Computed values

wurtzite GaN [P63mc], vacancy of N next to interstitial H by HSE06 (remark: the atom fills the vacancy) -> binding energy (positive if they attract) (v_N(+1) + H_i(+1) → v_N–H_i(+2)) 0.80 eV
EuZn5 [P6/mmm], Vac_Eu× center, Eu-rich by r2SCAN -> unrelaxed formation energy 3.12 eV, change of net moment 7.2 μB
skutterudite IrAs3, (310) slab, As termination above 2 As and 2 As and, on the other side, As termination above 2 Ir by r2SCAN -> mean surface energy 1.43 J/m², mean tensile surface stress averaged over directions -0.2 N/m
Cd5Te4S [R3m], (01-120) surface, ending in Cd5Te4S over Cd5Te4S, from the bulk band edges by r2SCAN+rVV10 -> electron affinity 4.70 eV
zircon-type CaCrO4, (101) slab, O termination above Cr, O and 2 O by r2SCAN -> filled surface states above valence top 0.79 eV, tensile surface stress averaged over directions 0.6 N/m
GaVO4 [C2/m], Va_O center, site 4i at 0.14 0 1.0 by r2SCAN with HSE06 band edges -> unpaired electrons (charge +2) 0.00, unpaired electrons (charge +1) 1
o'-P2O5 [Pnma], O_i center by r2SCAN+rVV10 with HSE06 band edges -> transition level above valence band (+1/0) 1.50 eV, transition level below conduction band (+1/0) 5.93 eV, transition level above valence band (0/-1) 3.15 eV, transition level below conduction band (0/-1) 4.29 eV, transition level above valence band (-1/-2) 3.43 eV, transition level below conduction band (-1/-2) 4.00 eV
CdZnSe2 [P3m1], (10-12) surface, ending in half a plane of Se over CdSe and, on the other side, ending in half a plane of Se over Zn by r2SCAN+rVV10 -> mean surface energy 0.71 J/m², filled surface states above valence top 0.54 eV, mean tensile surface stress averaged over directions 0.1 N/m